{"compound": "tetragonal ZrHfSr2O6", "space_group": "P4/mcc", "method": "r2SCAN+rVV10", "remark": "doubtful: it includes the strain energy of another functional's geometry", "heat of formation [eV per atom]": -3.68}
{"compound": "diaspore (HAlO2)", "space_group": "Pnma", "method": "revPBE", "remark": "doubtful: it includes the strain energy of another functional's geometry", "heat of formation [eV per atom]": -2.12, "measured": "formation enthalpy -1001.3 kJ/mol (diaspore, 298.15 K)"}
{"compound": "trigonal ZnCd5S5Se", "space_group": "P31m", "method": "PBEsol", "heat of formation [eV per atom]": -0.65}
{"compound": "NaTiAs", "space_group": "P4/nmm", "method": "PBEsol", "heat of formation [eV per atom]": -0.58}
{"compound": "CdIn2HfO6", "space_group": "P-6m2", "method": "LDA", "remark": "doubtful: it includes the strain energy of another functional's geometry", "heat of formation [eV per atom]": -2.05}
{"compound": "monoclinic WTa3C4", "space_group": "C2/c", "method": "MACE-MPA-0 (machine-learned potential)", "heat of formation [eV per atom]": -0.44}
{"compound": "orthorhombic YLu2N3", "space_group": "Immm", "method": "r2SCAN", "heat of formation [eV per atom]": -2.04}
{"compound": "trigonal Al2W3Hf3C4", "space_group": "P3m1", "method": "PBE", "remark": "doubtful: it includes the strain energy of another functional's geometry", "heat of formation [eV per atom]": -0.35}
{"compound": "MgSnO2", "space_group": "P4mm", "method": "r2SCAN+rVV10", "heat of formation [eV per atom]": -1.97}
{"compound": "cubic Al4FeHgS8", "space_group": "F-43m", "method": "PBEsol", "heat of formation [eV per atom]": -0.86}
{"compound": "monoclinic PbAg2O2", "space_group": "C2/c", "method": "WC", "remark": "doubtful: it relaxed to a cell whose proportions differ from the given one's by over 8%", "heat of formation [eV per atom]": -0.55}
{"compound": "trigonal ZnSn2SeTe2", "space_group": "P3m1", "method": "PBE", "heat of formation [eV per atom]": -0.29}